First-principles data

formula; space group; system; measured; theory; remark; result
clean TiO2(110) (rutile); -; reaction Ti* + CF3COOH(g) → Ti(CF3COO)* + H* (on O) at a top Ti atom (originally bonded to 5 O), 1.15 nm² surface cell; -; RPBE//r2SCAN+rVV10; "not checked against measurements; sensitive to the slab's thickness"; reaction energy ΔE for taking up the ligand -0.80 eV
EtCOOH adsorbed on bare θ-TaN(0001), ending in Ta; -; coverage 1.12 per nm², reacted: split into C3H5 (on Ta), O (on Ta) and OH (on Ta), 2 C-O bonds opened; -; rev-vdW-DF2; "the same calculation in r2SCAN+rVV10 missed its lab check; the surface is metastable, as it has a lower form; other products may be lower"; reactive adsorption energy from the gas (negative if exothermic) -7.70 eV
gas-phase reaction Ta3F15 → 3 TaF5; -; -; -; CCSD(T)//PBE0-D3(BJ); not checked against measurements; dissociation enthalpy ΔH_diss at 298 K 230.0 kJ mol⁻¹
reaction MoH(Cp)* → Mo(Cp)* + H* on Si-terminated tetragonal MoSi2(112); -; -; -; harmonic transition-state theory on RPBE//rev-vdW-DF2; -; "base-10 logarithm of the forward reaction rate constant in s⁻¹ at 200 °C 12.6; base-10 logarithm of the forward reaction rate constant in s⁻¹ at 300 °C 12.8; base-10 logarithm of the forward reaction rate constant in s⁻¹ at 400 °C 12.8; base-10 logarithm of the per-site reverse rate constant in s⁻¹ at 300 °C and unit coverages 4.8"
tritantalum pentanitride; Cmcm; Si_i defect; -; DFT-HSE06; "a further charge may be stable; a lower state may be missing; this method missed its lab check"; "highest thermodynamically stable charge state 4 e; lower end of the stable charge-state range 0.00 e"
reaction BCl* + H* → HCl* + B* on Ir(111); -; -; -; r2SCAN+rVV10//rev-vdW-DF2; not checked against measurements; energy change of the surface reaction, each species adsorbed on its own 1.81 eV
a-InGaZnO4; -; "O atom (neighbours Zn at 1.90 Å (which has 3 O), Zn at 2.00 Å (4 O), In at 2.17 Å (5 O); 2.03 Å from the defect) at an O vacancy (charge +2; the missing O was bonded to 1 In and 3 Zn; nearest metals Zn at 2.2 Å, In at 2.2 Å, Zn at 2.4 Å, Zn at 2.5 Å and Zn at 3.3 Å)"; -; r2SCAN ΔSCF; "not checked against measurements; a learned potential made the glass; without the cell's charged background, about 0.2 eV higher per unit of positive charge"; ΔE_B(O 1s) with respect to the pristine-film O average 0.26 eV
AlHBr* → AlBr* + H* on Mo(110); -; -; -; optB88-vdW//rev-vdW-DF2; "the same calculation in rev-vdW-DF2 missed its lab check; a bond is so stretched that an adsorbate may be little more than its pieces"; transition-state energy relative to the adsorbed reactant 0.15 eV
(CH3)2NNH2* on N-precovered Rh(111), 6.0 N nm⁻²; -; surface cell area 1.01 nm²; -; optB88-vdW//rev-vdW-DF2; "the same calculation in rev-vdW-DF2 missed its lab check on clean surfaces; the layer has a lower arrangement that the search missed"; "binding energy to the surface (negative if bound) -1.82 eV; ΔE_ads relative to the clean surface (positive = weaker adsorption) -0.09 eV"
a-SiO2 slab with 4.1 surface OH per nm²; -; "reaction Ru(dmbd)(CO)3 → Ru(dmbd)(CO)2* + CO (Ru(dmbd)(CO)3 = tricarbonyl(2,3-dimethylbutadiene)ruthenium) at a full inhibitor layer of (dimethylamino)trimethylsilane (bound by SiMe3(NMe2) + H* → SiC3H9* + C2H7N; 2.8 per nm²), less one molecule per cell,, surface cell area 1.45 nm², p = 10 Pa"; -; transition-state theory on HSE06-D3(BJ)//r2SCAN+rVV10; "not checked against measurements; a spectator ligand has slipped on or left its metal; from a constrained structure, not a true saddle; one patch of a glass that a learned potential made; the constraint may raise the top; the slab has a lower form; the true top may be higher; with estimated vibrations"; "log10 of the net turnover frequency in s⁻¹ at 150 °C, neglecting competing reactions -30.3; log10 of the net turnover frequency in s⁻¹ at 250 °C, neglecting competing reactions -25.2; log10 of the net turnover frequency in s⁻¹ at 350 °C, neglecting competing reactions -21.7"
gas-phase dissociative ionization e⁻ + Sn(iPr)(NMe2)3 → Sn(iPr)(NMe2)2⁺ + NMe2 + 2 e⁻; -; -; -; r2SCAN-D4//ωB97X-D3(BJ); not checked against measurements; thermodynamic threshold (T = 0 K) 8.16 eV
B2Mo3; P4/mbm; -; a = 6, c = 3.15 Å (U3Si2 type); DFT-PBEsol; -; "a-axis length 5.9834 angstrom; cell length c 3.1263 angstrom"
3C-SiC; F-43m; Cd on Si's site, charge -2, no free-carrier scattering; -; r2SCAN + T-matrix and Boltzmann transport; "this method missed its lab check on dopants that give free carriers; the defect's scattering is probably a little low; may not be converged in the phonon mesh"; "lattice thermal conductivity κ_L (300 K, 1e17 defects/cm³) 500 W/m·K; lattice component of the thermal conductivity at room temperature with 1 × 10¹⁸ defects per cm³ 472 W/m·K; phonon contribution to the thermal conductivity at room temperature with 1 × 10¹⁹ defects per cm³ 383 W/m·K; lattice thermal conductivity at room temperature for a defect concentration of 1 × 10²⁰ cm⁻³ 206 W/m·K"
N-decorated O vacancy near the interface of amorphous SiO2 on amorphous InGaZnO4; -; in the amorphous InGaZnO4, 0.8 Å away from interface 1; -; DFT-HSE06; "one site in one model; this method missed its lab check"; isotropic 14N hyperfine parameter at the most spin-polarized atom in charge state 0 31.8 MHz
the reaction cyclo[C(C(CH2)2)CH(O)CHC(CH)CHCH]* → cyclo[C(C(CH2)2)CH(O)CHC(C)CHCH]* + H* on Ru(0001); -; -; -; rev-vdW-DF2; not checked against measurements; energy change of the surface reaction, each species adsorbed on its own -0.26 eV
reaction Al(C2H5)(EtCp)* → Al(EtCp)* + C2H5* on Al/Ir-terminated IrAl(110); -; -; -; r2SCAN+rVV10//rev-vdW-DF2; "the same calculation in rev-vdW-DF2 missed its lab check; a much lower path may exist; no saddle was found on the path"; E_a along the proposed path (from the adsorbed reactant) 1.23 eV